DFT results

V2FeGe [P4_2/mmc, no. 131], (102) slab by DFT-r2SCAN → surface energy σ 2.34 J/m^2